Relaxed structures from a DFT study of these cases:
- interstitial N in TiSi2 (Cmcm)
- interstitial N next to a vacancy of Ti in TiSi2 (Cmcm)
- interstitial N next to a vacancy of Si in TiSi2 (Cmcm)

They can include metastable forms and reference structures, such as a clean host or a free molecule. Learned potentials proposed many of the starting structures, and made any amorphous part.

A periodic cell (NSi143Ti72), relaxed in r2SCAN:
216
Lattice="-10.5825 0 -10.6963 10.5825 0 -10.6963 10.5825 -13.5139 0" pbc="T T T"
Si 1.782 -3.354 -20.532
Ti 7.048 -12.109 -18.719
Ti 10.58 -12.146 -18.719
Si 8.822 -10.151 -18.719
Si 5.294 -10.13 -18.719
Si 3.528 -7.529 -18.719
Si 7.056 -7.546 -18.719
Ti 5.287 -5.354 -18.719
Ti 1.758 -5.322 -18.719
Si 0.026 -3.299 -18.719
Si 3.496 -3.296 -18.719
N -0.084 -1.392 -18.719
Si -1.806 -0.795 -18.719
Si 12.38 -12.907 -17.014
Si 8.814 -12.713 -16.916
Si 10.591 -10.159 -16.937
Si 7.055 -10.135 -16.935
Ti 8.82 -8.159 -16.937
Ti 5.29 -8.147 -16.937
Si 3.523 -5.953 -16.936
Si 7.051 -5.968 -16.939
Si -1.778 -3.397 -16.893
Si 1.782 -3.354 -16.906
Si 5.283 -3.374 -16.937
Ti 3.549 -1.39 -16.876
Ti -0.026 -1.393 -16.777
Ti 3.529 -12.115 -15.16
Ti 7.049 -12.116 -15.15
Ti 10.599 -12.13 -15.155
Ti 14.099 -12.122 -15.152
Si 1.765 -10.126 -15.155
Si 5.289 -10.126 -15.153
Si 8.822 -10.134 -15.152
Si 12.348 -10.14 -15.159
Si 10.584 -7.555 -15.156
Si 0.001 -7.542 -15.151
Si 3.525 -7.538 -15.154
Si 7.055 -7.546 -15.156
Ti 5.289 -5.366 -15.152
Ti 8.817 -5.366 -15.16
Si 7.049 -3.376 -15.163
Si -5.292 -0.783 -15.154
Ti -1.767 -5.374 -15.142
Ti 1.765 -5.366 -15.144
Si -3.535 -3.376 -15.14
Si 0.002 -3.403 -15.11
Si 3.533 -3.37 -15.14
Si -1.807 -0.767 -15.109
Si 1.798 -0.758 -15.119
Si 5.293 -0.795 -15.15
Si 5.287 -12.727 -13.366
Si 8.819 -12.699 -13.355
Si 15.87 -12.727 -13.375
Si 3.527 -10.141 -13.367
Si 7.053 -10.137 -13.367
Si 10.585 -10.142 -13.372
Si 14.11 -10.141 -13.374
Ti 1.764 -8.153 -13.37
Ti 5.291 -8.15 -13.371
Ti 8.819 -8.153 -13.372
Ti 12.346 -8.153 -13.371
Si 0.001 -5.972 -13.362
Si 3.528 -5.972 -13.364
Si 7.053 -5.972 -13.374
Si 10.583 -5.972 -13.379
Si -1.771 -3.385 -13.355
Si 1.772 -3.385 -13.353
Si 5.29 -3.39 -13.368
Si 8.811 -3.385 -13.386
Ti -3.537 -1.397 -13.357
Ti 0.003 -1.397 -13.366
Ti 3.535 -1.397 -13.352
Ti 7.046 -1.397 -13.384
Si 12.352 -12.706 -13.348
Ti 0.017 -12.13 -11.586
Ti 3.517 -12.122 -11.589
Ti 7.053 -12.115 -11.584
Ti 10.583 -12.116 -11.58
Ti 14.112 -12.115 -11.581
Ti 17.631 -12.116 -11.59
Si -1.761 -10.134 -11.588
Si 1.766 -10.14 -11.582
Si 5.288 -10.131 -11.584
Si 8.819 -10.127 -11.586
Si 12.348 -10.126 -11.586
Si 15.872 -10.126 -11.588
Si 0.001 -7.555 -11.584
Si 3.526 -7.555 -11.586
Si -3.528 -7.546 -11.585
Si 7.056 -7.546 -11.588
Si 10.583 -7.542 -11.59
Si 14.108 -7.538 -11.586
Ti -5.293 -5.366 -11.589
Ti -1.766 -5.366 -11.581
Ti 1.765 -5.368 -11.579
Ti 5.293 -5.368 -11.584
Ti 8.816 -5.374 -11.599
Ti 12.348 -5.366 -11.597
Si -3.534 -3.376 -11.577
Si -0.001 -3.377 -11.581
Si 3.531 -3.379 -11.578
Si 7.048 -3.376 -11.6
Si 10.585 -3.403 -11.631
Si -8.785 -0.758 -11.622
Si -5.289 -0.795 -11.591
Si -1.769 -0.781 -11.582
Si 1.767 -0.783 -11.579
Si 5.291 -0.783 -11.587
Si 8.776 -0.767 -11.631
Ti 10.556 -1.393 -9.963
Ti -7.033 -1.39 -9.864
Si 5.287 -12.728 -9.807
Si 8.817 -12.723 -9.8
Si 12.348 -12.724 -9.798
Si 15.873 -12.725 -9.804
Si 19.396 -12.713 -9.825
Si 0.009 -10.159 -9.803
Si 3.521 -10.157 -9.801
Si 7.053 -10.138 -9.801
Si 10.583 -10.134 -9.802
Si 14.111 -10.134 -9.803
Si 17.638 -10.135 -9.806
Ti -1.762 -8.159 -9.804
Ti 1.763 -8.156 -9.802
Ti 5.292 -8.152 -9.806
Ti 8.821 -8.144 -9.802
Ti 12.345 -8.143 -9.802
Ti 15.872 -8.147 -9.804
Si -3.532 -5.968 -9.802
Si -0.001 -5.978 -9.802
Si 3.528 -5.98 -9.802
Si 7.06 -5.97 -9.803
Si 10.585 -5.961 -9.809
Si 14.105 -5.953 -9.805
Si -5.3 -3.374 -9.803
Si -1.768 -3.381 -9.801
Si 1.763 -3.384 -9.801
Si 5.294 -3.387 -9.801
Si 8.804 -3.397 -9.848
Ti -3.535 -1.391 -9.797
Ti -0.002 -1.393 -9.804
Ti 3.534 -1.395 -9.801
Ti 7.058 -1.4 -9.816
Si 1.797 -12.907 -9.726
Ti 3.525 -12.123 -8.022
Ti 7.048 -12.119 -8.022
Ti 10.582 -12.116 -8.022
Ti 14.112 -12.117 -8.022
Si 1.759 -10.162 -8.022
Si 5.287 -10.133 -8.022
Si 8.819 -10.128 -8.022
Si 12.348 -10.125 -8.022
Si 0.001 -7.557 -8.022
Si 3.527 -7.559 -8.022
Si 7.055 -7.546 -8.022
Si 10.584 -7.539 -8.022
Ti -1.765 -5.365 -8.022
Ti 1.762 -5.366 -8.022
Ti 5.289 -5.367 -8.022
Ti 8.829 -5.32 -8.022
Si -3.534 -3.374 -8.022
Si -0.003 -3.376 -8.022
Si 3.529 -3.379 -8.022
Si 7.062 -3.371 -8.022
Si -5.356 -0.79 -8.022
Si -1.769 -0.786 -8.022
Si 1.765 -0.789 -8.022
Si 5.3 -0.786 -8.022
Si 5.287 -12.728 -6.237
Si 8.817 -12.723 -6.245
Si 12.348 -12.724 -6.246
Si 15.873 -12.725 -6.24
Si 3.521 -10.157 -6.244
Si 7.053 -10.138 -6.243
Si 10.583 -10.134 -6.242
Si 14.111 -10.134 -6.242
Ti 1.763 -8.156 -6.242
Ti 5.292 -8.152 -6.239
Ti 8.821 -8.144 -6.243
Ti 12.345 -8.143 -6.243
Si -0.001 -5.978 -6.242
Si 3.528 -5.98 -6.242
Si 7.06 -5.97 -6.241
Si 10.585 -5.961 -6.236
Si -1.768 -3.381 -6.243
Si 1.763 -3.384 -6.244
Si 5.294 -3.387 -6.243
Ti -3.535 -1.391 -6.248
Ti -0.002 -1.393 -6.24
Ti 3.534 -1.395 -6.243
Ti 7.058 -1.4 -6.229
Ti 7.053 -12.115 -4.46
Ti 10.583 -12.116 -4.464
Si 5.288 -10.131 -4.46
Si 8.819 -10.127 -4.458
Si 3.526 -7.555 -4.458
Si 7.056 -7.546 -4.456
Ti 1.765 -5.368 -4.465
Ti 5.293 -5.368 -4.461
Si -0.001 -3.377 -4.463
Si 3.531 -3.379 -4.467
Si -1.769 -0.781 -4.463
Si 1.767 -0.783 -4.466
Si 8.819 -12.699 -2.689
Si 12.352 -12.706 -2.696
Si 7.053 -10.137 -2.677
Si 10.585 -10.142 -2.672
Ti 5.291 -8.15 -2.673
Ti 8.819 -8.153 -2.672
Si 3.528 -5.972 -2.681
Si 7.053 -5.972 -2.671
Si 1.772 -3.385 -2.691
Si 5.29 -3.39 -2.676
Ti 0.003 -1.397 -2.679
Ti 3.535 -1.397 -2.692
Si 3.533 -3.37 -0.904

A periodic cell (NSi143Ti72), relaxed in r2SCAN:
216
Lattice="-10.5825 0 -10.6963 10.5825 0 -10.6963 10.5825 -13.5139 0" pbc="T T T"
Si 1.93 -3.372 -20.28
Ti 7.059 -12.126 -18.719
Ti 10.587 -12.117 -18.719
Si 8.818 -10.133 -18.719
Si 3.53 -7.569 -18.719
Si 7.048 -7.533 -18.719
Ti 1.728 -5.486 -18.719
Ti 5.238 -5.325 -18.719
N 2.806 -3.791 -18.719
Si -1.754 -0.802 -18.719
Si 1.83 -0.802 -18.719
Si 1.93 -3.372 -17.157
Si 5.285 -3.337 -16.953
Ti 0.026 -1.42 -16.964
Si 8.826 -12.734 -16.942
Si 12.358 -12.727 -16.94
Si 7.058 -10.142 -16.938
Si 10.584 -10.137 -16.939
Ti 5.295 -8.16 -16.935
Ti 8.813 -8.145 -16.94
Si 3.524 -6.021 -16.921
Si 7.033 -5.947 -16.945
Ti 3.556 -1.308 -16.877
Ti 3.531 -12.121 -15.151
Ti 7.06 -12.121 -15.157
Ti 10.587 -12.119 -15.159
Si 5.294 -10.134 -15.153
Si 8.82 -10.129 -15.157
Si 12.347 -10.127 -15.156
Si -0.001 -7.548 -15.15
Si 7.055 -7.533 -15.16
Si 10.58 -7.538 -15.154
Ti -1.77 -5.369 -15.151
Ti 1.77 -5.361 -15.177
Ti 5.283 -5.36 -15.154
Ti 8.817 -5.358 -15.153
Si 0.022 -3.378 -15.185
Si 3.514 -3.369 -15.221
Si 7.038 -3.364 -15.175
Si -1.751 -0.799 -15.163
Si 1.764 -0.785 -15.156
Ti 14.118 -12.107 -15.144
Si 3.526 -7.566 -15.143
Si -3.537 -3.378 -15.141
Si -5.289 -0.79 -15.149
Si 5.314 -0.774 -15.142
Si 5.299 -12.715 -13.375
Si 8.823 -12.73 -13.379
Si 12.349 -12.725 -13.374
Si 15.881 -12.715 -13.365
Si 3.529 -10.142 -13.367
Si 7.057 -10.139 -13.373
Si 10.583 -10.14 -13.375
Si 14.112 -10.142 -13.373
Ti 1.76 -8.151 -13.369
Ti 12.342 -8.151 -13.372
Ti 5.293 -8.149 -13.373
Ti 8.817 -8.149 -13.375
Si 0.001 -5.963 -13.376
Si 3.52 -5.966 -13.378
Si 7.051 -5.962 -13.374
Si 10.584 -5.963 -13.365
Si -1.749 -3.381 -13.387
Si 1.771 -3.38 -13.401
Si 5.285 -3.382 -13.38
Si 8.834 -3.381 -13.354
Ti -3.518 -1.394 -13.379
Ti 0.004 -1.392 -13.372
Ti 3.531 -1.395 -13.383
Ti 7.064 -1.394 -13.362
Ti 0.004 -12.119 -11.582
Ti 3.535 -12.107 -11.596
Ti 7.06 -12.116 -11.59
Ti 10.586 -12.121 -11.594
Ti 14.114 -12.121 -11.59
Ti 17.643 -12.121 -11.584
Si -1.763 -10.129 -11.584
Si 1.765 -10.127 -11.585
Si 5.294 -10.128 -11.587
Si 8.82 -10.131 -11.592
Si 12.345 -10.133 -11.587
Si 15.877 -10.134 -11.588
Si 14.109 -7.566 -11.598
Si -3.528 -7.533 -11.581
Si -0.003 -7.538 -11.587
Si 3.525 -7.541 -11.591
Si 7.053 -7.546 -11.594
Si 10.582 -7.548 -11.591
Ti -5.299 -5.36 -11.587
Ti -1.766 -5.358 -11.588
Ti 1.762 -5.358 -11.594
Ti 5.287 -5.364 -11.589
Ti 8.812 -5.369 -11.589
Ti 12.352 -5.361 -11.564
Si -3.544 -3.364 -11.566
Si 0.002 -3.369 -11.595
Si 3.525 -3.373 -11.599
Si 7.046 -3.378 -11.6
Si 10.604 -3.378 -11.556
Si -8.818 -0.785 -11.585
Si -5.269 -0.774 -11.599
Si -1.755 -0.786 -11.592
Si 1.771 -0.789 -11.594
Si 5.294 -0.79 -11.591
Si 8.832 -0.799 -11.577
Si -7.069 -3.369 -11.52
Ti -7.027 -1.308 -9.864
Si 5.299 -12.752 -9.784
Si 1.776 -12.727 -9.801
Si 8.826 -12.722 -9.809
Si 12.35 -12.729 -9.808
Si 15.876 -12.731 -9.805
Si 19.408 -12.734 -9.799
Si 0.001 -10.137 -9.802
Si 3.53 -10.137 -9.804
Si 7.054 -10.143 -9.806
Si 10.578 -10.148 -9.806
Si 14.112 -10.147 -9.804
Si 17.64 -10.142 -9.803
Ti 8.809 -8.16 -9.811
Ti 12.339 -8.17 -9.809
Ti 15.878 -8.16 -9.806
Ti -1.77 -8.145 -9.801
Ti 1.76 -8.144 -9.806
Ti 5.288 -8.147 -9.808
Si -0.007 -5.96 -9.805
Si 3.522 -5.969 -9.806
Si 7.045 -5.976 -9.807
Si 10.569 -5.979 -9.806
Si 14.106 -6.021 -9.819
Si -3.55 -5.947 -9.796
Si -1.759 -3.373 -9.808
Si 1.765 -3.381 -9.809
Si 5.287 -3.386 -9.809
Si 8.808 -3.39 -9.813
Si -5.297 -3.337 -9.788
Ti -3.504 -1.375 -9.807
Ti 0.008 -1.389 -9.808
Ti 3.53 -1.394 -9.808
Ti 7.056 -1.396 -9.807
Ti 10.608 -1.42 -9.777
Ti 3.535 -12.101 -8.022
Ti 7.065 -12.113 -8.022
Ti 10.589 -12.123 -8.022
Ti 14.114 -12.127 -8.022
Si 1.764 -10.127 -8.022
Si 5.297 -10.13 -8.022
Si 8.82 -10.135 -8.022
Si 12.348 -10.14 -8.022
Si 15.875 -10.138 -8.022
Si 7.047 -7.553 -8.022
Si 10.554 -7.575 -8.022
Si -0.004 -7.538 -8.022
Si 3.525 -7.546 -8.022
Ti -1.78 -5.35 -8.022
Ti 1.759 -5.359 -8.022
Ti 5.285 -5.365 -8.022
Ti 8.797 -5.379 -8.022
Si 0 -3.366 -8.022
Si 3.526 -3.373 -8.022
Si 7.043 -3.378 -8.022
Si 10.493 -3.392 -8.022
Si -3.554 -3.35 -8.022
Si -5.324 -0.89 -8.022
Si -1.751 -0.779 -8.022
Si 1.77 -0.789 -8.022
Si 5.294 -0.793 -8.022
Si 5.299 -12.752 -6.26
Si 8.826 -12.722 -6.235
Si 12.35 -12.729 -6.237
Si 15.876 -12.731 -6.239
Si 3.53 -10.137 -6.24
Si 7.054 -10.143 -6.239
Si 10.578 -10.148 -6.238
Si 14.112 -10.147 -6.241
Ti 8.809 -8.16 -6.233
Ti 12.339 -8.17 -6.235
Ti 1.76 -8.144 -6.238
Ti 5.288 -8.147 -6.236
Si -0.007 -5.96 -6.239
Si 3.522 -5.969 -6.238
Si 7.045 -5.976 -6.238
Si 10.569 -5.979 -6.238
Si -1.759 -3.373 -6.236
Si 1.765 -3.381 -6.236
Si 5.287 -3.386 -6.235
Si 8.808 -3.39 -6.231
Ti -3.504 -1.375 -6.238
Ti 0.008 -1.389 -6.237
Ti 3.53 -1.394 -6.236
Ti 7.056 -1.396 -6.238
Ti 7.06 -12.116 -4.455
Ti 10.586 -12.121 -4.451
Si 5.294 -10.128 -4.457
Si 8.82 -10.131 -4.452
Si 12.345 -10.133 -4.458
Si 3.525 -7.541 -4.453
Si 7.053 -7.546 -4.451
Ti 1.762 -5.358 -4.45
Ti 5.287 -5.364 -4.456
Si -1.755 -0.786 -4.453
Si 1.771 -0.789 -4.451
Si 0.002 -3.369 -4.45
Si 3.525 -3.373 -4.445
Si 8.823 -12.73 -2.666
Si 12.349 -12.725 -2.67
Si 7.057 -10.139 -2.672
Si 10.583 -10.14 -2.67
Ti 5.293 -8.149 -2.672
Ti 8.817 -8.149 -2.67
Si 3.52 -5.966 -2.666
Si 7.051 -5.962 -2.67
Si 5.285 -3.382 -2.664
Ti 0.004 -1.392 -2.672
Ti 3.531 -1.395 -2.661
Si 1.771 -3.38 -2.644

A periodic cell (NSi143Ti72), relaxed in r2SCAN:
216
Lattice="-10.5825 0 -10.6963 10.5825 0 -10.6963 10.5825 -13.5139 0" pbc="T T T"
Si 7.055 -10.133 -20.498
Ti 1.679 -5.443 -18.751
Ti 7.045 -12.116 -18.716
Ti 10.559 -12.097 -18.714
Si 5.287 -10.12 -18.717
Si 8.816 -10.133 -18.718
Si 3.528 -7.476 -18.719
Si 7.061 -7.534 -18.719
Ti 5.349 -5.395 -18.716
Si 1.724 -0.858 -18.678
Si -1.779 -0.78 -18.717
N 2.875 -2.181 -18.512
Si 2.016 -3.285 -17.361
Si 3.51 -5.823 -16.972
Si 5.289 -3.397 -16.976
Si 12.354 -12.76 -16.946
Si 8.806 -12.724 -16.93
Si 3.527 -10.131 -16.936
Si 7.051 -10.137 -16.935
Si 10.582 -10.138 -16.934
Ti 8.82 -8.153 -16.936
Ti 5.289 -8.143 -16.939
Si 7.064 -5.969 -16.93
Ti -0.052 -1.386 -16.912
Ti 3.632 -1.287 -16.843
Ti 10.58 -12.122 -15.154
Si 1.767 -10.123 -15.155
Si 5.285 -10.126 -15.155
Si 8.813 -10.134 -15.153
Si 12.344 -10.127 -15.153
Si 7.052 -7.551 -15.158
Si 10.581 -7.553 -15.157
Si 0.003 -7.536 -15.16
Si 3.524 -7.494 -15.188
Ti 8.819 -5.368 -15.155
Si 0.028 -3.383 -15.197
Si 3.497 -3.363 -15.242
Si 7.032 -3.379 -15.178
Si 1.761 -0.811 -15.156
Ti 3.526 -12.125 -15.145
Ti 7.044 -12.121 -15.148
Ti 14.115 -12.104 -15.136
Ti -1.777 -5.374 -15.15
Ti 1.76 -5.385 -15.143
Ti 5.288 -5.371 -15.149
Si -5.297 -0.791 -15.146
Si -1.781 -0.789 -15.145
Si 5.362 -0.756 -15.112
Si 5.286 -12.738 -13.358
Si 8.816 -12.727 -13.368
Si 12.347 -12.73 -13.375
Si 15.887 -12.695 -13.356
Si 0.006 -10.141 -13.366
Si 3.526 -10.144 -13.366
Si 7.049 -10.143 -13.369
Si 10.582 -10.143 -13.372
Si 14.113 -10.137 -13.372
Ti 8.812 -8.157 -13.375
Ti 1.768 -8.15 -13.374
Ti 5.282 -8.149 -13.379
Ti 12.347 -8.149 -13.369
Si 0 -5.968 -13.373
Si 3.523 -5.967 -13.372
Si 7.047 -5.974 -13.377
Si 10.57 -5.98 -13.378
Si -1.748 -3.387 -13.389
Si 1.77 -3.382 -13.411
Si 5.28 -3.385 -13.393
Si 8.813 -3.389 -13.378
Ti -3.533 -1.399 -13.363
Ti 0.001 -1.393 -13.375
Ti 3.537 -1.393 -13.393
Ti 7.072 -1.394 -13.356
Ti 0.008 -12.127 -11.573
Ti 3.523 -12.124 -11.576
Ti 7.053 -12.12 -11.587
Ti 10.584 -12.121 -11.59
Ti 14.109 -12.118 -11.589
Ti 17.641 -12.113 -11.581
Si -1.758 -10.13 -11.584
Si 1.764 -10.132 -11.582
Si 5.286 -10.134 -11.587
Si 8.817 -10.136 -11.589
Si 12.348 -10.125 -11.585
Si 15.874 -10.12 -11.582
Si 7.046 -7.55 -11.593
Si 10.57 -7.565 -11.596
Si -3.522 -7.549 -11.586
Si 0.005 -7.545 -11.591
Si 3.526 -7.546 -11.592
Si 14.11 -7.507 -11.565
Ti -5.287 -5.381 -11.602
Ti -1.758 -5.364 -11.591
Ti 1.764 -5.359 -11.596
Ti 5.288 -5.366 -11.591
Ti 8.798 -5.377 -11.602
Ti 12.326 -5.398 -11.619
Si -3.556 -3.383 -11.557
Si 0.002 -3.371 -11.598
Si 3.526 -3.371 -11.606
Si 7.043 -3.379 -11.599
Si 10.583 -3.397 -11.584
Si -8.811 -0.814 -11.574
Si -5.295 -0.808 -11.571
Si -1.764 -0.794 -11.588
Si 1.768 -0.787 -11.593
Si 5.293 -0.781 -11.591
Si 8.82 -0.789 -11.583
Si -7.058 -3.399 -11.545
Si 1.775 -12.796 -9.76
Si 5.288 -12.72 -9.807
Si 8.822 -12.731 -9.808
Si 12.348 -12.726 -9.807
Si 15.87 -12.724 -9.804
Si 19.395 -12.723 -9.803
Si 0.004 -10.141 -9.8
Si 3.526 -10.145 -9.796
Si 7.055 -10.143 -9.806
Si 10.584 -10.139 -9.806
Si 14.11 -10.128 -9.803
Ti -1.758 -8.15 -9.806
Ti 5.288 -8.154 -9.807
Ti 8.809 -8.158 -9.806
Ti 1.766 -8.147 -9.807
Ti 12.344 -8.148 -9.811
Ti 15.871 -8.14 -9.803
Si -3.516 -5.968 -9.812
Si 0.004 -5.97 -9.808
Si 3.526 -5.97 -9.809
Si 7.047 -5.975 -9.808
Si 10.55 -5.982 -9.831
Si 14.105 -5.847 -9.79
Si 12.321 -3.465 -9.822
Si -1.755 -3.384 -9.81
Si 1.767 -3.383 -9.813
Si 5.286 -3.385 -9.811
Si 8.807 -3.392 -9.814
Ti -7.065 -1.446 -9.761
Ti -3.515 -1.399 -9.796
Ti 0.007 -1.393 -9.807
Ti 3.528 -1.394 -9.812
Ti 7.047 -1.394 -9.807
Ti 10.552 -1.403 -9.821
Si -5.328 -3.421 -9.746
Ti 3.531 -12.109 -8.013
Ti 7.07 -12.112 -8.021
Ti 10.588 -12.118 -8.022
Ti 14.109 -12.117 -8.022
Si 1.761 -10.135 -8.018
Si 5.3 -10.128 -8.019
Si 8.825 -10.127 -8.021
Si 12.348 -10.12 -8.023
Si 0.003 -7.547 -8.024
Si 3.528 -7.546 -8.024
Si 7.051 -7.547 -8.024
Si 10.575 -7.53 -8.022
Ti -1.757 -5.366 -8.025
Ti 1.766 -5.364 -8.025
Ti 5.29 -5.365 -8.024
Ti 8.81 -5.368 -8.025
Si -3.537 -3.379 -8.025
Si 0.007 -3.373 -8.025
Si 3.527 -3.374 -8.025
Si 7.05 -3.373 -8.023
Si 10.577 -3.38 -8.024
Si -1.75 -0.785 -8.021
Si 1.768 -0.786 -8.022
Si 5.287 -0.786 -8.022
Si -5.238 -0.736 -8.009
Si 5.319 -12.69 -6.214
Si 8.828 -12.727 -6.234
Si 12.349 -12.726 -6.236
Si 15.867 -12.727 -6.235
Si 3.529 -10.14 -6.235
Si 7.063 -10.135 -6.236
Si 10.587 -10.135 -6.239
Ti 5.291 -8.151 -6.239
Ti 1.765 -8.148 -6.24
Ti 8.817 -8.15 -6.242
Ti 12.349 -8.148 -6.243
Si 0.001 -5.973 -6.242
Si 3.527 -5.973 -6.24
Si 7.052 -5.974 -6.241
Si 10.581 -5.946 -6.234
Si -1.756 -3.386 -6.24
Si 1.766 -3.387 -6.239
Si 5.288 -3.387 -6.239
Si 8.82 -3.39 -6.238
Ti -3.506 -1.393 -6.238
Ti 0.007 -1.395 -6.237
Ti 3.527 -1.397 -6.235
Ti 7.044 -1.396 -6.235
Ti 10.59 -12.118 -4.451
Si 5.298 -10.123 -4.451
Si 8.828 -10.125 -4.452
Si 3.528 -7.552 -4.457
Si 7.055 -7.547 -4.454
Ti 1.76 -5.371 -4.462
Ti 5.293 -5.369 -4.459
Si 0.001 -3.378 -4.455
Si 3.527 -3.381 -4.452
Si 1.767 -0.789 -4.451
Ti 7.078 -12.1 -4.441
Si 7.05 -3.379 -4.45
Si -1.751 -0.785 -4.45
Si 8.833 -12.725 -2.663
Si 12.35 -12.738 -2.659
Si 7.061 -10.131 -2.667
Ti 8.823 -8.151 -2.672
Ti 5.291 -8.144 -2.667
Si 3.528 -5.973 -2.682
Si 7.059 -5.972 -2.674
Si 1.765 -3.398 -2.673
Si 5.289 -3.395 -2.666
Ti 0.005 -1.402 -2.67
Ti 3.526 -1.412 -2.656
